Calculated properties

BEEF-vdW run on SnAg2RaSe4 [I222], (100) face, 10.5 Å film (remark: doubtful: the cells may differ in a second way, such as a distortion that only some of them made, so their differences needn't come from the stated change) finished: IP = 5.4 eV
r2SCAN meta-GGA run on Zn4CdS4Se [I-4m2], Br replacing Se, 1 in 5 finished: lattice parameter a = 3.915 Å, unit cell dimension c = 28.12 Å, mean dopant-site bond length (CN = 4) = 2.661 Å, change in cell volume per atom = 1.399 %
r2SCAN meta-GGA run on OsRb2O4 [I-42m] finished: formation energy per atom = -1.5 eV/atom
PET-OMAD-S (machine-learned potential) run on MoRh3Zn2 [P4/mmm], (110) surface, 4.0 Å film finished: surface energy = 2.2 J/m2